Simulation summary

compound, symmetry, case, theory, result
MgBePbSiAs4, C2, -, hybrid DFT (HSE06), calculated minimum vertical band gap 0.759 eV
RuGe2, C2/m, -, PET-OMat-S (machine-learned potential), lowest q = 0 optical phonon frequency ν_opt (minus sign if imaginary) 115.4 cm⁻¹
TaCoIrAl5, P1, -, DFT (PBEsol), calculated E_g 0.0 eV
C54 titanium digermanide, Fddd, [100] axis strained uniaxially by +1%, DFT (r2SCAN), "average DOS within approximately ±0.2 eV of the Fermi level 0.331 states/eV per atom; total energy per atom referenced to zero strain 0.981 meV atom⁻¹; σ (uniaxial, tension positive) 2.098 GPa"